formula  space group  system  functional  cell volume per atom [Å^3/atom]
Mo6TaTi  P4/mmm, no. 123  under uniaxial strain of +3% in the [100] direction  SevenNet-l3i5 (machine-learned potential)  16.2